{"formula": "cubic Sc₃GeN", "sg": "Pm3̄m", "xc": "N12", "bulk modulus K [GPa]": 126}
{"formula": "tetragonal Ni₂HfY", "sg": "P4/mmm", "xc": "SOGGA", "bulk modulus K [GPa]": 120}
{"formula": "tetragonal ZnPd₃Sc₄", "sg": "P4/mmm", "xc": "DFT (PBEsol)", "bulk modulus K [GPa]": 112}
{"formula": "Fe3GeN", "sg": "Cmcm", "xc": "PET-OMat-S (machine-learned potential)", "bulk modulus K [GPa]": 132}
{"formula": "hexagonal RhAuSe₂", "sg": "P6₃/mmc", "xc": "N12", "bulk modulus K [GPa]": 92}
{"formula": "orthorhombic SnPdNiY₂", "sg": "Imm2", "xc": "PET-OMat-S (machine-learned potential)", "bulk modulus K [GPa]": 88}
{"formula": "rhombohedral ordered In₀.₅Ga₀.₅F₃", "sg": "R3̄", "xc": "DFT (PBEsol)", "bulk modulus K [GPa]": 28}
{"formula": "tetragonal MnCs₃Cl₅", "sg": "I4/mcm", "xc": "DFT (PBEsol)", "bulk modulus K [GPa]": 13}
{"formula": "cubic HgSrBaGe", "sg": "F4̄3m", "case": "same cell size and shape as BaSrHgSn", "xc": "DFT (r2SCAN)", "bulk modulus K [GPa]": 22}
{"formula": "Cd3STe2", "sg": "Imm2", "xc": "PET-OMat-S (machine-learned potential)", "bulk modulus K [GPa]": 40}
{"formula": "Ti3WAl2", "sg": "P4/mmm", "xc": "PET-OMat-S (machine-learned potential)", "bulk modulus K [GPa]": 127}
{"formula": "cubic NiScLiSi", "sg": "F4̄3m", "xc": "DFT (LDA)", "bulk modulus K [GPa]": 130}
{"formula": "orthorhombic Al₃As₂Sb", "sg": "Immm", "xc": "MACE-MPA-0 (machine-learned potential)", "bulk modulus K [GPa]": 69}
{"formula": "monoclinic CdZn₂Hg₃Se₃Te₃", "sg": "Cm", "xc": "PET-MAD-S 1.6 (machine-learned potential)", "bulk modulus K [GPa]": 45}
{"formula": "Li3LuAs2", "sg": "P-3m1", "xc": "SevenNet-l3i5 (machine-learned potential)", "bulk modulus K [GPa]": 58}
{"formula": "Nb2MoRu", "sg": "Fm-3m", "xc": "hybrid DFT (HSE06)", "bulk modulus K [GPa]": 254}